We ran r2SCAN, for the best-conducting or the mean polarisation on Ti5Au2C3 [R-3m] (remark: above a zero of ε1 at 0.38 eV that is too damped to count) and found that its lowest plasmon resonance energy (max-conductivity or avg. polarization) is 11.72 eV.
When AlReSc [Imma] is calculated with r2SCAN, for the best-conducting or the mean polarisation (remark: above a zero of ε1 at 1.50 eV that is too damped to count), the lowest plasmon resonance energy (max-conductivity or avg. polarization) is 18.71 eV.
We ran r2SCAN, for the best-conducting or the mean polarisation on B2 CoFe (remark: above a zero of ε1 at 2.11 eV that is too damped to count) and found that its lowest plasmon resonance energy (max-conductivity or avg. polarization) is 8.93 eV.
We ran r2SCAN+rVV10, for the best-conducting or the mean polarisation on AlY₅Te₄ [I4/m] (remark: above a zero of ε1 at 1.32 eV that is too damped to count) and found that its lowest plasmon resonance energy (max-conductivity or avg. polarization) is 15.61 eV.
We ran PBEsol, for the best-conducting or the mean polarisation on Ga₄Zr₅ [P6₃/mcm] (wavelength: 1550, thickness: 10) (remark: above a zero of ε1 at 1.27 eV that is too damped to count) and found that its lowest plasmon resonance energy (max-conductivity or avg. polarization) is 16.07 eV.
When Zr₆MgO₁₂ [R3̄] is calculated with r2SCAN+rVV10, for the best-conducting or the mean polarisation (remark: above a zero of ε1 at 0.13 eV that is too damped to count), the lowest plasmon resonance energy (max-conductivity or avg. polarization) is 14.19 eV.
We ran r2SCAN, for the best-conducting or the mean polarisation on Ni₄SiB [Pnma] (remark: above a zero of ε1 at 1.44 eV that is too damped to count) and found that its lowest plasmon resonance energy (max-conductivity or avg. polarization) is 16.82 eV.
When NbSrO₃ [Pnma] is calculated with r2SCAN+rVV10, for the best-conducting or the mean polarisation, the lowest plasmon resonance energy (max-conductivity or avg. polarization) is 2.22 eV.
We ran r2SCAN, for the best-conducting or the mean polarisation on orthorhombic FeMnP (remark: above a zero of ε1 at 0.20 eV that is too damped to count) and found that its lowest plasmon resonance energy (max-conductivity or avg. polarization) is 22.78 eV.
When In₅IrSr [P4/mmm] is calculated with r2SCAN, for the best-conducting or the mean polarisation (remark: above a zero of ε1 at 0.89 eV that is too damped to count), the lowest plasmon resonance energy (max-conductivity or avg. polarization) is 11.76 eV.
When Cu₅Ge [R32] is calculated with r2SCAN, for the best-conducting or the mean polarisation, the lowest plasmon resonance energy (max-conductivity or avg. polarization) is 14.04 eV.
When Ta4BTe8 [Pbam] is calculated with r2SCAN+rVV10, for the best-conducting or the mean polarisation (remark: above a zero of ε1 at 0.64 eV that is too damped to count), the lowest plasmon resonance energy (max-conductivity or avg. polarization) is 19.48 eV.
We ran r2SCAN+rVV10, for the best-conducting or the mean polarisation on La₄SbTe₂ [I4̄2d] (remark: above a zero of ε1 at 0.13 eV that is too damped to count) and found that its lowest plasmon resonance energy (max-conductivity or avg. polarization) is 2.15 eV.
When ScHf3N4 [Pm-3m] is calculated with r2SCAN, for the best-conducting or the mean polarisation, the lowest plasmon resonance energy (max-conductivity or avg. polarization) is 2.99 eV.
We ran r2SCAN, for the best-conducting or the mean polarisation on InCo₂Y₂ [Cmmm] (remark: above a zero of ε1 at 1.04 eV that is too damped to count) and found that its lowest plasmon resonance energy (max-conductivity or avg. polarization) is 13.17 eV.
When SbTe2Se6 [P-31m] is calculated with r2SCAN+rVV10, for the best-conducting or the mean polarisation (remark: above a zero of ε1 at 0.52 eV that is too damped to count), the lowest plasmon resonance energy (max-conductivity or avg. polarization) is 7.73 eV.
When T2-phase Ta₅GeB₂ is calculated with r2SCAN, for the best-conducting or the mean polarisation (remark: above a zero of ε1 at 0.64 eV that is too damped to count), the lowest plasmon resonance energy (max-conductivity or avg. polarization) is 22.44 eV.
When Bi₃Sc₄Te [Cmmm] is calculated with r2SCAN, for the best-conducting or the mean polarisation (remark: above a zero of ε1 at 0.71 eV that is too damped to count), the lowest plasmon resonance energy (max-conductivity or avg. polarization) is 15.55 eV.
When HfZr5N3 [Cmmm] is calculated with r2SCAN+rVV10, for the best-conducting or the mean polarisation (remark: above a zero of ε1 at 1.75 eV that is too damped to count), the lowest plasmon resonance energy (max-conductivity or avg. polarization) is 14.91 eV.
We ran r2SCAN+rVV10, for the best-conducting or the mean polarisation on Sc₅S₇ [C2/m] (remark: above a zero of ε1 at 1.03 eV that is too damped to count) and found that its lowest plasmon resonance energy (max-conductivity or avg. polarization) is 19.58 eV.
When NiAs-type NiBi [P63/mmc] is calculated with r2SCAN, for the best-conducting or the mean polarisation, the lowest plasmon resonance energy (max-conductivity or avg. polarization) is 15.91 eV.
When Al₃Fe₈ [R3̄m] (wavelength: 633, thickness: 10) is calculated with r2SCAN, for the best-conducting or the mean polarisation (remark: above a zero of ε1 at 5.36 eV that is too damped to count), the lowest plasmon resonance energy (max-conductivity or avg. polarization) is 17.11 eV.
When BaPd2Sn [Pnma] is calculated with r2SCAN, for the best-conducting or the mean polarisation (remark: above a zero of ε1 at 1.12 eV that is too damped to count), the lowest plasmon resonance energy (max-conductivity or avg. polarization) is 10.50 eV.
When NiScSi [Pnma] is calculated with r2SCAN, for the best-conducting or the mean polarisation (remark: above a zero of ε1 at 1.21 eV that is too damped to count), the lowest plasmon resonance energy (max-conductivity or avg. polarization) is 16.91 eV.